First-principles data

- LiAlSn2O6 (R3), neutral Li-on-Sn antisite (site 1 of 2), 40-atom cell: GGA-PBEsol mean outward shift of the defect site's first shell of neighbours 0.069 Å, largest shift of a host atom 0.350 Å
- In2Al3P2As3 (R3m), (11-20) surface, 8.2 Å film: PBE+D3(BJ) computed band gap 1.31 eV